We ran B2GP-PLYP-D3(BJ)//ωB97X-D3(BJ) on the gas-phase dissociative electron attachment e⁻ + CdMe → Cd + CH3⁻ (remark: not checked against measurements) and found that its E<sub>th</sub> (thermochemical, 0 K) is 0.40 eV.
When the reaction GeH3(g) + H* → GeH4(g) (abstraction by a radical) at a surface Si atom on Si(110)-H surface (1.25 nm² slab cell) is calculated with HSE06-D3(BJ)//r2SCAN+rVV10 with a CCSD(T) cluster correction (remark: not checked against measurements), the E<sub>ads</sub> before reaction (negative = bound) is -0.21 eV, the reaction energy with both reactants and products at infinite separation is -0.26 eV, the reaction energy to the adsorbed product state, referenced to the separated reactants, before desorption is -0.47 eV and the energy required to desorb the gaseous product is 0.21 eV.
We ran ωB97M-V without VV10//ωB97X-D3(BJ) on gaseous Ru(dmpd) (name: (2,4-dimethylpentadienyl)ruthenium) (remark: not checked against measurements) and found that its static isotropic electronic polarizability α<sub>iso</sub> is 18.3 Å^3.
We ran rev-vdW-DF2 on PtF6* + SiI3* → PtF5* + SiFI3* on the Si-terminated PtSi(011) surface (b < a < c) (remark: this method missed its lab check; a pose with a barely broken bond is lower; no saddle, as the path falls straight to the products; further bonds break past the saddle; the top lies below the separated reactants or products) and found that its proposed-path barrier height with the reactants adsorbed far apart as the zero of energy is -0.26 eV.